First-principles data

Formula & Space group & System & Theory & Result \\
\hline
PdSe (palladium monoselenide) & P6$_{3}$/mmc & (10$\bar{1}$1) face & r²SCAN & surface energy 0.48 J/m² \\
Sr$_{5}$CaIr$_{4}$O$_{18}$ & Pc & - & r²SCAN & energy of formation -1.85 eV per atom \\
ZnBeSe$_{2}$ & Pna2$_{1}$ & - & r²SCAN & shear modulus 41 GPa; Young's modulus 103 GPa \\
La4Bi3Te & I4/mmm & - & r²SCAN+rVV10 & bulk modulus 55 GPa \\
Bi$_{2}$Se & P$\bar{3}$m1 & - & r²SCAN+rVV10 & density 8.60 g/cm³; cohesive energy 2.82 eV/atom; states at Fermi level 0.098 per eV per atom \\
PbCd$_{14}$Te$_{16}$ & P$\bar{4}$2m & - & r²SCAN+rVV10 & energy of formation -0.46 eV per atom \\
Cs$_{2}$Pr$_{6}$MgBr$_{20}$ & Fm$\bar{3}$m & - & r²SCAN+rVV10 & energy of formation -2.03 eV per atom \\
Mn5CoN2 & Cmmm & (010) surface, slab: large & RPBE & adsorption energy of H by RPBE -0.04 eV; adsorption energy of N by RPBE -0.57 eV; adsorption energy of H less that of N by RPBE 0.52 eV \\